Crystal	Case	Functional	Remark	Result
Si(001)-(2×1) with all other surface sites capped by H	reaction Si2H6(g) → Si2H5* + H* (dissociative adsorption) at neighbouring atoms of two dimers in one row (bare Si and bare Si), 2.36 nm² simulation cell	r2SCAN+rVV10	not checked against measurements	adsorption energy before reaction (negative if bound) -0.32 eV; energy change on going from the separated reactants to the product -2.61 eV
OH-terminated α-quartz SiO2(0001) (geminal silanols, 9.7 OH/nm²)	etch step (*O)2SiF2 + PF3(g) → (*O)SiF3 + *OPF2 (PF3 breaking the Si-O back bond), lateral cell size: 1.44 nm²	RPBE//r2SCAN+rVV10	not checked against measurements	reactant adsorption energy (negative if bound) 0.10 eV; E_rxn (product minus isolated reactants) 3.17 eV; product energy relative to the separated reactants at the best site found 2.36 eV